Simulation summary

compound; space group; system; method; remark; result
BaMo3Se3 (barium molybdenum selenide); P6_3/m; r2SCAN structure; HSE06 hybrid DFT; -; "ballistic conductance per area (across the (0001) plane) 0.340 ×10¹⁵ S/m²; ballistic conductance per area (across the (10-10) plane) 0.0314 ×10¹⁵ S/m²; ballistic conductance per area (across the (11-20) plane) 0.0311 ×10¹⁵ S/m²; ballistic conductance per area (across the (10-11) plane) 0.299 ×10¹⁵ S/m²"
Y3Tl5; Cmcm; r2SCAN structure, axes b < a < c; LAK; -; "ballistic conductance per area (across the (001) plane) 0.328 ×10¹⁵ S/m²; ballistic conductance per area (across the (100) plane) 0.329 ×10¹⁵ S/m²; ballistic conductance per area (across the (010) plane) 0.300 ×10¹⁵ S/m²; ballistic conductance per area (across the (110) plane) 0.315 ×10¹⁵ S/m²; ballistic conductance per area (across the (101) plane) 0.316 ×10¹⁵ S/m²; ballistic conductance per area (across the (011) plane) 0.318 ×10¹⁵ S/m²"
MoCoB; Pnma; r2SCAN structure, axes b < a < c; r2SCAN meta-GGA; -; "ballistic conductance per area (across the (001) plane) 0.185 ×10¹⁵ S/m²; ballistic conductance per area (across the (100) plane) 0.191 ×10¹⁵ S/m²; ballistic conductance per area (across the (010) plane) 0.256 ×10¹⁵ S/m²; ballistic conductance per area (across the (110) plane) 0.241 ×10¹⁵ S/m²; ballistic conductance per area (across the (101) plane) 0.192 ×10¹⁵ S/m²; ballistic conductance per area (across the (011) plane) 0.251 ×10¹⁵ S/m²"
half-Heusler NiZnSb; -; -; RPBE; not checked against measurements; "ballistic conductance per area (across the (001) plane) 0.716 ×10¹⁵ S/m²; ballistic conductance per area (across the (110) plane) 0.704 ×10¹⁵ S/m²; ballistic conductance per area (across the (111) plane) 0.735 ×10¹⁵ S/m²; ballistic conductance per area (mean over all planes) 0.718 ×10¹⁵ S/m²"
L10 PtZn; -; -; LAK; not checked against measurements; "ballistic conductance per area (across the (001) plane) 0.848 ×10¹⁵ S/m²; ballistic conductance per area (across the (100) plane) 0.664 ×10¹⁵ S/m²; ballistic conductance per area (across the (110) plane) 0.614 ×10¹⁵ S/m²; ballistic conductance per area (across the (101) plane) 0.720 ×10¹⁵ S/m²; ballistic conductance per area (across the (111) plane) 0.679 ×10¹⁵ S/m²; ballistic conductance per area (mean over all planes) 0.704 ×10¹⁵ S/m²"
HfRuSi (hafnium ruthenium silicide); Ima2; r2SCAN structure, axes c < a < b; LAK; -; "ballistic conductance per area (across the (001) plane) 0.145 ×10¹⁵ S/m²; ballistic conductance per area (across the (100) plane) 0.364 ×10¹⁵ S/m²; ballistic conductance per area (across the (010) plane) 0.103 ×10¹⁵ S/m²; ballistic conductance per area (across the (110) plane) 0.321 ×10¹⁵ S/m²; ballistic conductance per area (across the (101) plane) 0.276 ×10¹⁵ S/m²; ballistic conductance per area (across the (011) plane) 0.145 ×10¹⁵ S/m²"
Ca-In compound CaIn; I4/mmm; r2SCAN structure; r2SCAN meta-GGA; -; "ballistic conductance per area (across the (001) plane) 0.501 ×10¹⁵ S/m²; ballistic conductance per area (across the (100) plane) 0.222 ×10¹⁵ S/m²; ballistic conductance per area (across the (110) plane) 0.240 ×10¹⁵ S/m²; ballistic conductance per area (across the (101) plane) 0.416 ×10¹⁵ S/m²; ballistic conductance per area (across the (111) plane) 0.380 ×10¹⁵ S/m²"
Au-Ga compound AuGa; Pnma; r2SCAN structure, axes b < a < c; r2SCAN meta-GGA; -; "ballistic conductance per area (across the (001) plane) 0.437 ×10¹⁵ S/m²; ballistic conductance per area (across the (100) plane) 0.680 ×10¹⁵ S/m²; ballistic conductance per area (across the (010) plane) 0.494 ×10¹⁵ S/m²; ballistic conductance per area (across the (110) plane) 0.579 ×10¹⁵ S/m²; ballistic conductance per area (across the (101) plane) 0.604 ×10¹⁵ S/m²; ballistic conductance per area (across the (011) plane) 0.501 ×10¹⁵ S/m²"